r2SCAN+rVV10 gives orthorhombic Cu3Sn (001) on top of tetragonal PbBrF (001) (remark: this method failed a lab check: work of separation) a work of separation of 0.30 J m⁻².
r2SCAN+rVV10 predicts that cubic Ti3AlN (100) on top of cubic Ir (100) has a work of separation of 5.45 J m⁻², a shortest film–substrate distance of 2.46 Å and a contact potential of -1.51 eV.
r2SCAN+rVV10 predicts that cubic Cr (111) on top of orthorhombic Ag2BaSnSe4 (010) (remark: this method failed a lab check: work of separation) has a work of separation of 2.18 J m⁻².
r2SCAN+rVV10 gives cubic TiRu (100) on top of cubic CdTe (100) (remark: this method failed a lab check: work of separation) a work of separation of 2.46 J m⁻².
r2SCAN+rVV10 predicts that Pt (001) in contact with B-type pentoxide-type Ta2O5 (110) (remark: this method failed a lab check: a work of adhesion's change between two substrates) has a work of separation of 1.18 J m⁻², a work of adhesion (limited to the metal's work of cohesion) of 1.18 J m⁻² and a wetting angle of 122 deg.
r2SCAN+rVV10 gives cubic CoGa (110) on top of orthorhombic VB (010) a work of separation of 4.36 J m⁻², a shortest film–substrate distance of 2.09 Å and a contact potential of 1.04 eV.
r2SCAN+rVV10 predicts that Ir (111) in contact with Hf-terminated orthorhombic perovskite-type SrHfO3 (010) (remark: this method failed a lab check: a work of adhesion's change between two substrates) has a work of separation of 1.57 J m⁻², a work of adhesion (limited to the metal's work of cohesion) of 1.57 J m⁻² and a wetting angle of 117 deg.
r2SCAN+rVV10 predicts that cubic Cs2PtCl6 (110) on top of trigonal SrMg2As2 (10-11) has a work of separation of 0.42 J m⁻², a shortest film–substrate distance of 2.33 Å and an interface dipole (ID) of 1.10 eV.
r2SCAN+rVV10 predicts that Pd (111) in contact with TaN-terminated ε-Fe2N-type Ta2N (11−21) (remark: this method failed its lab check) has a work of separation of 4.55 J m⁻², a work of adhesion (limited to the metal's work of cohesion) of 3.78 J m⁻² and a wetting angle of 0 deg.
r2SCAN+rVV10 gives F-43m AlAs(110) on Pm-3m Ca3PN(110) a work of separation of 0.90 J m⁻², a shortest film–substrate distance of 1.80 Å and an interface dipole (ID) of 2.14 eV.
r2SCAN+rVV10 predicts that cubic Nb (110) on top of orthorhombic LaInO3 (100) (remark: this method failed a lab check: work of separation) has a work of separation of 3.11 J m⁻².
r2SCAN+rVV10 predicts that P-4m2 InGaAs2(100) [zincblende (110)] on Fd-3m Ca2Ta2O7(110) has a work of separation of 0.41 J m⁻², a shortest film–substrate distance of 1.92 Å and an interface dipole (ID) of 1.66 eV.
r2SCAN+rVV10 predicts that cubic LiI (100) on top of monoclinic ZrSe3 (001) has a work of separation of 0.22 J m⁻², a shortest film–substrate distance of 3.73 Å and an interface dipole (ID) of -0.05 eV.
r2SCAN+rVV10 gives tetragonal In (101) on top of cubic ZnGa2O4 (111) (remark: this method failed a lab check: work of separation) a work of separation of 2.08 J m⁻².
r2SCAN+rVV10 predicts that orthorhombic YF3 (010) on top of tetragonal Ca4P2O (001) has a work of separation of 0.47 J m⁻², a shortest film–substrate distance of 2.32 Å and an interface dipole (ID) of 0.39 eV.
r2SCAN+rVV10 gives orthorhombic Ta3I7 (001) on top of tetragonal HgCdTe2 (001) [zincblende (100)] a work of separation of 0.18 J m⁻², a shortest film–substrate distance of 3.29 Å and an interface dipole (ID) of -0.30 eV.